Q: What does LDA (VWN) give for NiCuPt$_{2}$Co$_{2}$ (Pmn2$_{1}$, orthorhombic) (superlattice with 2/2 periodicity) (remark: doubtful: the average over energy may be far from the value at the Fermi level itself, and can even change the other way)?
A: The density of electronic states g(E) within roughly 0.4 eV on either side of the Fermi level is 1.106 states/eV per atom.

Q: What does PBE give for Ba$_{6}$PNBi$_{2}$ (P$\bar{6}$m2, hexagonal) (superlattice with 2/2 periodicity)?
A: The ΔH$_{f}$ is -0.80 eV per atom.